{"compound": "CdZnAl2Ga2O8", "space_group": "Imm2", "method": "PBEsol+U", "alloy formation enthalpy from the F-43m parent compounds CdZnGa4O8 and CdZnAl4O8 [meV per atom]": 5.126}